First-principles data

Calculations on the neutral point defect V_Sr in orthorhombic strontium tin oxide Sr₂SnO₄ (space group Pbam) (28-atom supercell, elemental reference states) with DFT (r2SCAN) yield a defect formation enthalpy ΔHf of 9.09 eV. With MACE-MPA-0 (machine-learned potential), we obtain for the neutral point defect Cu_Sb in tetragonal CaCu₂Sb₂O₄Se₂ (space group I4/mmm) (44-atom supercell, elemental reference states) (remark: doubtful: it includes the strain energy of another functional's geometry) a defect formation enthalpy ΔHf of 2.25 eV.